crystal & symmetry & case & functional & atomic volume [Å³ per atom] \\
\hline
FeCo2Pd & P-6m2 & - & PET-OMat-S (machine-learned potential) & 12.3 \\
orthorhombic NiCu$_2$O$_4$ & Imma, No. 74 & (001) biaxial strain, ε = -1.5% & PW91 & 10.1 \\
tetragonal TiSi$_3$O$_8$ & P$\bar{4}$m2, No. 115 & ordered Pmm2 structure & r2SCAN+D3(BJ)-ATM & 18.5 \\
CdZnSeTe & R3m & - & PET-OMAD-S (machine-learned potential) & 22.5 \\